{"compound": "amorphous InGaZnO4 (cooled at 270 K/ps)", "system": "O atom (bonded to 1 Ga and 2 Zn; 2.88 Å from the defect) at an O vacancy holding one H (charge -1; as H on metal; the missing O was bonded to 1 In, 1 Ga and 2 Zn; nearest metals Ga at 1.7 Å, Zn at 1.9 Å, In at 2.1 Å, Zn at 2.2 Å and Zn at 3.4 Å)", "method": "r²SCAN", "remark": "such values missed their lab check; a learned potential made the glass; metals trap two of the electrons, and in HSE06 such forms are almost never as stable as charge +1", "C_Q (e²qQ/h) of ¹⁷O [MHz]": 3.64, "ηQ": 0.69}
{"compound": "Ti(CH₃O)₃Br···CH₃OH precursor complex on the gas-phase protolysis pathway to Ti(CH₃O)₄ + HBr", "system": "singlet", "method": "ωB97M-V//ωB97X-D3(BJ)", "remark": "not checked against measurements", "enthalpy at 298 K with respect to the infinitely separated reactants [kJ mol⁻¹]": -46.6}
{"compound": "bare Cu(111)", "system": "Cl atom (in a molecule with no bond to the surface; bonded to Si; one of 3 alike) of intact adsorbed Si(nPr)Cl3, coverage 1.14 per nm²", "method": "r2SCAN ΔSCF on r2SCAN+rVV10 geometries", "remark": "not checked against measurements; at best metastable, as a reacted form is lower", "core-level Cl 2p3/2 binding-energy shift (relative to Cl bonded to Si in gaseous Si(nPr)Cl3, after adding the adsorbate-free surface's work function) [eV]": -1.03, "initial-state part of the Cl 2p3/2 shift (relative to Cl bonded to Si in gaseous Si(nPr)Cl3, after adding the adsorbate-free surface's work function) [eV]": 0.81, "final-state (screening) part of the Cl 2p3/2 shift (relative to Cl bonded to Si in gaseous Si(nPr)Cl3, after adding the adsorbate-free surface's work function) [eV]": -1.84}
{"compound": "interstitial O at the coincident interface between θ-phase CuAl₂(001) with Al termination and WC-prototype TaN(0001) with Ta termination", "system": "one solute atom per 1.08 nm², matched at 3:15 surface cells, rotated by 15°, TaN strained by 0.1% and -3.7%", "method": "r²SCAN", "remark": "this method missed its lab check; an idealized interface, with no sites tried inside the TaN; the host has moments that may be an artifact; the conductor would break within itself first; the fracture surfaces are metastable", "Rice-Wang change in work of separation per solute atom, solute on the CuAl₂ fracture surface (negative if embrittling) [eV]": -0.06, "change in ideal work of separation per unit area on solute segregation, solute remaining on the CuAl₂ surface [J/m²]": -0.01}
{"compound": "amorphous In-Ga-Zn oxide (In:Ga:Zn = 2:1:3)", "system": "Zn atom (bonded to 5 O at 1.94 to 2.22 Å), defect-free, quenched sample 5", "method": "HSE06 on r2SCAN geometries", "remark": "such values missed their lab check; a learned potential made the glass", "C_Q (e²qQ/h) of ⁶⁷Zn [MHz]": -24.4}
{"compound": "a single F adatom on monolayer 1T-PtS2", "method": "transition-state theory on r2SCAN+rVV10", "remark": "this method missed its lab check on barriers", "single-path hopping rate in the most favorable direction at 25 °C [s⁻¹]": 94, "single-path hopping rate in the most favorable direction at 100 °C [s⁻¹]": 15000, "single-path hopping rate in the most favorable direction at 250 °C [s⁻¹]": 4.9e+06, "single-path hopping rate in the most favorable direction at 400 °C [s⁻¹]": 1.2e+08}
{"compound": "hydroxylated anatase TiO₂(001) surface with a terminal OH density of 4.7 nm⁻²", "system": "reaction OH* + HCOOH → O2CH* + H2O (surface group's replacement), 1.28 nm² cell", "method": "r2SCAN+rVV10", "remark": "the saddle covers only a later part of the step", "transition-state interatomic distance of the H–O bond made in the reaction [angstrom]": 0.97, "transition-state interatomic distance of the Ti–O bond made in the reaction [angstrom]": 2.68, "TS bond length of the O–H bond that is cleaved [angstrom]": 1.85, "TS bond length of the Ti–O bond that is cleaved [angstrom]": 1.99, "lower-bound estimate of the transition structure's imaginary frequency [cm^-1]": 64}
{"compound": "water attack on cluster-modeled ZrO₂ (ZrF₃-OZr(OH)₃) with Zr-O bond rupture in aqueous solution", "system": "3 further explicit waters, in pure water, hydrolysis", "method": "ωB97M-V/SMD//B3LYP-D4", "remark": "this method missed its lab check; the metal has fewer neighbors than in many solids, so may react far more easily than its film; the metal may hold too few waters; ωB97M-V's barriers on metals are below measured ones; forms with a further bridge, which can be much lower, were left out", "contribution of implicit solvation to the free energy of activation at 25 °C [kJ mol⁻¹]": -1.2, "ΔZPE term of the free-energy barrier ΔG‡ at 25 °C [kJ mol⁻¹]": -3.5, "thermal enthalpy contribution to the Gibbs free energy of activation at 25 °C [kJ mol⁻¹]": 0.0, "entropy correction (-TΔS) to the Gibbs activation energy at 25 °C [kJ mol⁻¹]": -1.1}
{"compound": "diamond cubic Si", "space_group": "Fd-3m", "system": "Bi on Si's site next to interstitial N, net spin 0 μB at charge +2 and 1 μB at charge +1", "method": "r²SCAN", "remark": "one charge would lose its carrier to a band; such values missed their lab check", "structural relaxation energy of the q = +2 state from the atomic positions of the q = +1 state [eV]": 0.15, "Huang–Rhys factor in charge state +2, starting from the geometry of charge state +1": 8.7, "effective phonon energy at charge +2, +2/+1 configuration coordinate [meV]": 17, "structural relaxation energy of the q = +1 state from the atomic positions of the q = +2 state [eV]": 0.11, "Huang–Rhys factor in charge state +1, starting from the geometry of charge state +2": 6.6, "effective phonon energy at charge +1, +2/+1 configuration coordinate [meV]": 16}
{"compound": "gaseous ReO3F", "system": "name: fluorotrioxorhenium", "method": "binary-encounter-Bethe (BEB) theory on G0W0 levels//ωB97X-D3(BJ)", "remark": "not checked against measurements", "Maxwellian electron-impact ionization rate coefficient at Te = 2 eV [m³/s]": 5.6e-17, "Maxwellian electron-impact ionization rate coefficient at Te = 3 eV [m³/s]": 7.4e-16, "Maxwellian electron-impact ionization rate coefficient at Te = 5 eV [m³/s]": 6.9e-15, "Maxwellian electron-impact ionization rate coefficient at Te = 10 eV [m³/s]": 4.7e-14}
{"compound": "gas-phase protonolysis Nb(N(CH₃)₂)5 + N₂H₄ → Nb(N(CH₃)₂)4(NH₂NH) + HN(CH₃)₂", "method": "PBE0-D3(BJ)//ωB97X-D3(BJ)", "remark": "the same calculation in ωB97M-V missed its lab check on activation energies", "singlet TS enthalpy relative to isolated reactants (T = 298 K) [kJ mol⁻¹]": 29.7}
{"compound": "gaseous GaCl2(NiPr2)", "system": "name: dichloro(diisopropylamido)gallium", "method": "binary-encounter-Bethe (BEB) theory on G0W0 levels//ωB97X-D3(BJ)", "remark": "not checked against measurements", "Maxwellian electron-impact ionization rate coefficient at Te = 2 eV [m³/s]": 5.7e-16, "Maxwellian electron-impact ionization rate coefficient at Te = 3 eV [m³/s]": 5.1e-15, "Maxwellian electron-impact ionization rate coefficient at Te = 5 eV [m³/s]": 3.6e-14, "Maxwellian electron-impact ionization rate coefficient at Te = 10 eV [m³/s]": 1.9e-13}